Computed values

DFT-r2SCAN predicts that Ca3N2 (space group I4/mmm) has a largest atomic moment of 0.20 μB, a magnetisation of 0.06 T, a size of the spin polarisation at Fermi level of 7 % and a lead of parallel spins over the best other order of 3 meV per magnetic atom.